First-principles data

- tetragonal Zn₂SeBr₂ in P4̄m2, tetragonal: r2SCAN meta-GGA electronic dielectric permittivity εel (r2SCAN meta-GGA) 4.32
- rutile ZnF₂ in P4₂/mnm, tetragonal: r2SCAN meta-GGA electronic dielectric permittivity εel (r2SCAN meta-GGA) 2.42
- orthorhombic Na₉H₄F₅ in Pmmn, orthorhombic: r2SCAN meta-GGA electronic dielectric permittivity εel (r2SCAN meta-GGA) 2.23
- AlO(OH) in Pmn21: r2SCAN meta-GGA electronic dielectric permittivity εel (r2SCAN meta-GGA) 3.04
- tetragonal Na₂HgSiS₄ in I4̄, tetragonal: r2SCAN meta-GGA electronic dielectric permittivity εel (r2SCAN meta-GGA) 4.49
- rhombohedral Zn(NO₃)₂ in R3, rhombohedral: r2SCAN meta-GGA electronic dielectric permittivity εel (r2SCAN meta-GGA) 2.77
- tetragonal MgIn₂SiP₄ in I4̄2m, tetragonal: r2SCAN meta-GGA electronic dielectric permittivity εel (r2SCAN meta-GGA) 8.62
- trigonal Cd(OH)Br in P3m1, trigonal: r2SCAN meta-GGA electronic dielectric permittivity εel (r2SCAN meta-GGA) 3.85